DFT results

We ran HSE06 on AlCrTi4N2 (P-6m2, hexagonal) and found that its largest spin moment on one atom is 3.319 μB.
We ran HISS on phosphorus incorporated on the oxygen sublattice (P_O) (5-fold site) in perovskite TiYO3 (substitution level 1/24) and found that its computed gap between filled and empty levels is 1.771 eV, its net spin moment of the cell is 7 μB and its largest spin moment on one atom is 0.763 μB.
We ran PET-MAD-S 1.6 (machine-learned potential) on aluminum incorporated on the gallium sublattice (Al_Ga) in GaZn3Sr (I4mm, tetragonal) (substitution level 1/5) and found that its substitution energy is 0.4 eV.
We ran HSE06 on Al4NiPt2 (R-3m, rhombohedral) and found that its computed band gap is 0.0 eV.
Measurements on undoped Mg2SiO4 (forsterite, olivine, Pnma) find a band gap of 8.8 eV (approximate). We ran HSE06 on selenium incorporated on the silicon sublattice (Se_Si) in Mg2SiO4 (magnesium orthosilicate) (P-3m1, trigonal) (substitution level 1/6) and found that its computed widest gap near the Fermi level is 4.586 eV and its computed gap between filled and empty levels is 4.586 eV.
We ran PBEsol on N substituting for O (site 2 of 3) in Na3NpO4 (Fmmm) (1 in 16) and found that its lattice constant a is 6.587 Å, its lattice constant b is 9.673 Å, its lattice constant c is 13.19 Å, its mean distance from the doped site to its 6 nearest neighbours is 2.372 Å and its change in volume per atom is 0.093 %.
We ran HSE06 on Ti6RuFe (I4/mmm) and found that its computed band gap is 0.0 eV.
When a (010)-oriented Zn5Pd surface (Amm2, orthorhombic) (8.4 Å slab) is calculated with HSE06, the density of states within about 0.2 eV of the Fermi level is 0.261 states/eV per atom.
When the neutral manganese vacancy (V_Mn) in InCo4Mn (F-43m, cubic) (24-atom supercell) is calculated with r2SCAN, the mean outward shift of the defect site's first shell of neighbours is -0.005 Å and the largest shift of a host atom is 0.125 Å.
When the neutral aluminum vacancy (V_Al) (5-fold site) in Al6AgSr (P4/mmm, tetragonal) (32-atom cell, chemical potentials of the pure elements) is calculated with PET-MAD-S 1.6 (machine-learned potential), the defect formation energy is 1.3 eV.
When Ti substituting for Bi in LaBiAl2O6 (Imm2) (1 in 4) is calculated with LDA, the computed gap between filled and empty levels is 0.166 eV.
When calcium incorporated on the yttrium sublattice (Ca_Y) (site 1 of 4) in Al4Y4O11 (Pm, monoclinic) (substitution level 1/8) is calculated with PBEsol (remark: doubtful), the net spin moment of the cell is 0.996 μB.